Within r2SCAN with HSE06 band edges, interstitial H (H_i) in alumotantite (aluminium tantalate) (remark: further charges may be stable) is found to have a (+/0) charge transition level above the VBM of 4.46 eV and a (+/0) charge transition level below the CBM of 0.50 eV.

Within r2SCAN+rVV10, Bi(TeO3)I [P21/c] is found to have a computed monolayer energy gap of 2.92 eV, a computed lowest single-layer direct bandgap of 2.92 eV and a computed monolayer band gap with spin-orbit coupling of 2.49 eV.

Within r²SCAN, the (001) surface of Ni3PtSi4 [Pm] (ending in half a plane of Si over Si and Pt) is found to have an E_vac − E_F of 4.73 eV.

The (11-1) surface of KSi2P3 [C2/c] (ending in 2 P over Si and 2 P) was studied in r²SCAN, where its computed E_g(surface) equals 0.00 eV.

Within r²SCAN, the ScFeC2 (111) surface [No. 129] (top layer C, then ScC) is found to have a surface energy γ of 1.59 J/m^2.

The (110) surface of Au2ZrAl [Fm-3m] (ending in Au2ZrAl over Au2ZrAl) was studied in r²SCAN, where its outward relaxation of surface Au atoms relative to the slab center equals 0.15 Å, its outward relaxation of surface Zr atoms relative to the slab center equals -0.12 Å and its outward relaxation of surface Al atoms relative to the slab center equals -0.06 Å.

Within r2SCAN with HSE06 band edges, interstitial H (H_i) in MgGeTeO6 [No. 163] (in equilibrium with the host's decomposition products) (remark: further charges may be stable) is found to have a defect formation energy E^f for a mid-gap Fermi level of 0.12 eV.

the orthorhombic silver thiogallate (110) surface (top layer AgS, then Ag, from the bulk band edges) was studied in r²SCAN, where its valence band maximum below the vacuum level equals 6.46 eV.